Computed values

Calculations on K₂ClBr (No. 99) with rSCAN (remark: doubtful: it includes the strain energy of another functional's geometry) yield a formation energy of -2.07 eV atom⁻¹.

With revTPSS, we obtain for HfWZr₂Si₄ (hafnium tungsten zirconium silicide) (No. 6) (remark: doubtful: it includes the strain energy of another functional's geometry) a formation energy of -0.74 eV atom⁻¹.

With PBEsol, we obtain for Sc₄InYN₆ (scandium indium yttrium nitride) (No. 8) a formation energy of -1.64 eV atom⁻¹.

Calculations on WTaSi4 (Pmma) with SevenNet-0 (machine-learned potential) yield a formation energy of -0.35 eV atom⁻¹.

Calculations on HfZrN₂ (hafnium zirconium nitride) (No. 187) with r2SCAN (remark: doubtful: it includes the strain energy of another functional's geometry) yield a formation energy of -1.95 eV atom⁻¹.

With PBE+D3(BJ), we obtain for PbSrGe₂O₆ (No. 123) a formation energy of -1.79 eV atom⁻¹.

Calculations on Na₄BN₂Cl (No. 123) with PBEsol yield a formation energy of -0.70 eV atom⁻¹.

Calculations on NaAuHg intermetallic (No. 187) with SevenNet-0 (machine-learned potential) yield a formation energy of -0.26 eV atom⁻¹.